Compound	Symmetry	Case	Theory	Remark	Result
Hf$_{2}$CrB$_{6}$	#191	(10$\bar{1}$0) face, t$_{film}$ = 13.8 Å	PBEsol+DMFT	-	largest lasting moment of a d shell in the paramagnet 1.271 μB; largest instantaneous moment of a d shell 2.272 μB; mass enhancement of the quasiparticles 2.568
zinc-blende AlSb	-	vanadium on the aluminum site, substituted fraction x = 1/16	PBEsol+DMFT	-	largest lasting moment of a d shell in the paramagnet 2.504 μB; largest instantaneous moment of a d shell 2.803 μB
AgMnTiS$_{4}$	#74	$\mathrm{Pb_{Ag}}$ center, substituted fraction x = 1/4	PBEsol+DMFT	-	largest lasting moment of a d shell in the paramagnet 3.973 μB; largest instantaneous moment of a d shell 4.090 μB
Sn$_{2}$NiF$_{6}$	#147	(10$\bar{1}$0) face, t$_{film}$ = 10.1 Å	PBEsol+DMFT	-	largest lasting moment of a d shell in the paramagnet 1.938 μB; largest instantaneous moment of a d shell 1.954 μB
Mg$_{2}$NiAl$_{3}$	#194	$\mathrm{V_{Al}}$[0] center, 36-atom host supercell	PBEsol+DMFT	-	largest lasting moment of a d shell in the paramagnet 0.029 μB; largest instantaneous moment of a d shell 0.940 μB
fcc Ni	-	$\mathrm{Zr_{Ni}}$ center, substituted fraction x = 1/27	PBEsol+DMFT	-	largest lasting moment of a d shell in the paramagnet 0.301 μB; largest instantaneous moment of a d shell 1.040 μB
NbCo7	Fm-3m	Ti substituting for Nb, 1 in 4	PBEsol+DMFT	-	largest lasting moment of a d shell in the paramagnet 0.698 μB; largest instantaneous moment of a d shell 1.736 μB
CsTiTeSe	#9	-	PBEsol+DMFT	-	largest lasting moment of a d shell in the paramagnet 0.748 μB; largest instantaneous moment of a d shell 1.616 μB; mass enhancement of the quasiparticles 2.271
1T-VTe$_{2}$	-	-	PBEsol+DMFT	-	largest lasting moment of a d shell in the paramagnet 1.090 μB; largest instantaneous moment of a d shell 2.156 μB
FeCo$_{2}$NiB$_{4}$	#6	-	PBEsol+DMFT	-	largest lasting moment of a d shell in the paramagnet 0.278 μB; largest instantaneous moment of a d shell 1.709 μB
Fe$_{5}$Co$_{7}$	#156	-	PBEsol+DMFT	doubtful: the result may owe much to the strain of another method's geometry	largest lasting moment of a d shell in the paramagnet 1.224 μB
Na5Co2S4Br	I4mm	neutral Na vacancy (14-fold site), 36-atom cell	PBEsol+DMFT	-	largest lasting moment of a d shell in the paramagnet 2.760 μB; largest instantaneous moment of a d shell 2.825 μB
TiTaRuCo	#47	-	PBEsol+DMFT	-	largest lasting moment of a d shell in the paramagnet 0.872 μB; largest instantaneous moment of a d shell 1.590 μB
Mn3AgN	P-4m2, tetragonal	-	PBEsol+DMFT	-	largest lasting moment of a d shell in the paramagnet 3.548 μB; largest instantaneous moment of a d shell 3.707 μB
IrRhNi2	I-4m2	(100) surface, 3.6 Å film	PBEsol+DMFT	-	largest lasting moment of a d shell in the paramagnet 0.385 μB; largest instantaneous moment of a d shell 1.288 μB; mass enhancement of the quasiparticles 1.617
CoNi	#166	$\mathrm{Cu_{Co}}$ center, with 12.5% copper	PBEsol+DMFT	-	largest lasting moment of a d shell in the paramagnet 1.024 μB; largest instantaneous moment of a d shell 1.684 μB
Co$_{3}$Al$_{4}$	#166	(10$\bar{1}$1) face, t$_{film}$ = 6.8 Å	PBEsol+DMFT	-	largest lasting moment of a d shell in the paramagnet 0.739 μB; largest instantaneous moment of a d shell 1.463 μB; mass enhancement of the quasiparticles 2.014
Co$_{4}$Ni	#71	(010) face, t$_{film}$ = 7.0 Å	PBEsol+DMFT	-	largest lasting moment of a d shell in the paramagnet 1.358 μB; largest instantaneous moment of a d shell 1.788 μB; mass enhancement of the quasiparticles 3.348
BaLaNiRuO$_{6}$	#82	-	PBEsol+DMFT	-	largest lasting moment of a d shell in the paramagnet 2.406 μB; largest instantaneous moment of a d shell 2.707 μB
ordered Hf$_{0.5}$Ti$_{2.5}$NbN$_{4}$	#139	-	PBEsol+DMFT	-	largest lasting moment of a d shell in the paramagnet 0.108 μB; largest instantaneous moment of a d shell 1.585 μB
TiCo$_{8}$	#139	-	PBEsol+DMFT	-	largest lasting moment of a d shell in the paramagnet 0.663 μB; largest instantaneous moment of a d shell 1.612 μB; mass enhancement of the quasiparticles 2.046
VCo$_{2}$Pt	#123	$\mathrm{Vac_{V}}$[0] center, 32-atom host supercell	PBEsol+DMFT	-	largest lasting moment of a d shell in the paramagnet 0.435 μB; largest instantaneous moment of a d shell 1.909 μB
RhGaSb	F-43m	-	PBEsol+DMFT	-	largest lasting moment of a d shell in the paramagnet 0.000 μB; largest instantaneous moment of a d shell 1.120 μB; mass enhancement of the quasiparticles 1.032
V$_{2}$Pd	#129	-	PBEsol+DMFT	-	largest lasting moment of a d shell in the paramagnet 0.296 μB; largest instantaneous moment of a d shell 1.956 μB
Cs$_{2}$Ni$_{3}$S$_{4}$	#194	$\mathrm{Br_{S}}$ center (site 1 of 2), substituted fraction x = 1/16	PBEsol+DMFT	-	largest lasting moment of a d shell in the paramagnet 0.237 μB; largest instantaneous moment of a d shell 1.002 μB
RhCoCuAl$_{3}$	#38	(010) face, t$_{film}$ = 6.2 Å	PBEsol+DMFT	-	largest lasting moment of a d shell in the paramagnet 0.253 μB; largest instantaneous moment of a d shell 1.370 μB; mass enhancement of the quasiparticles 1.284
Mn3Fe2Si3	P63/mcm	Mg substituting for Mn, 1 in 12	PBEsol+DMFT	-	largest lasting moment of a d shell in the paramagnet 2.382 μB; largest instantaneous moment of a d shell 2.875 μB
Zr$_{2}$TiCN$_{2}$	#156	-	PBEsol+DMFT	-	largest lasting moment of a d shell in the paramagnet 0.064 μB; largest instantaneous moment of a d shell 1.443 μB
Mn23C6	Fm-3m	Ge substituting for C, 1 in 6	PBEsol+DMFT	-	largest lasting moment of a d shell in the paramagnet 1.565 μB; largest instantaneous moment of a d shell 2.528 μB
beta-FeSO$_{4}$	-	-	PBEsol+DMFT	-	largest lasting moment of a d shell in the paramagnet 3.868 μB; largest instantaneous moment of a d shell 3.885 μB
MnCo3Ga2	P-3m1	neutral Co vacancy (next to 4 Ga and 4 Mn), 36-atom cell	PBEsol+DMFT	-	largest lasting moment of a d shell in the paramagnet 3.460 μB; largest instantaneous moment of a d shell 3.636 μB
PbRuTeO$_{6}$	#149	-	PBEsol+DMFT	-	largest lasting moment of a d shell in the paramagnet 1.609 μB; largest instantaneous moment of a d shell 2.027 μB